Calculated properties

When Ga on Nb's site at the 1/2⟨111⟩ screw dislocation in Nb (space group Im-3m) (Burgers vector 1/2⟨111⟩, line along ⟨111⟩, one defect per 8.5 Å of line) is calculated with DFT-PBEsol, the nearest-neighbor distance of Ga at the dislocation core is 2.73 Å, the Löwdin charge on Ga at the dislocation core is -0.80 e, the distance r from the core center, most stable site is 3.2 Å and the ΔV/V (Voronoi) of its most favorable site in the clean core is 0.8 %.
We ran DFT-PBEsol on Ga_Al at the 60° 1/2⟨110⟩ dislocation in Al (space group Fm-3m, No. 225) (b = 1/2⟨110⟩, line direction ⟨110⟩, slip plane (111), defect spacing of 8.5 Å along the line) and found that its nearest-neighbor distance of Ga at the dislocation core is 2.73 Å, its Löwdin charge on Ga at the dislocation core is -0.21 e, its distance r from the core center, most stable site is 2.9 Å and its ΔV/V (Voronoi) of its most favorable site in the clean core is 8.2 %.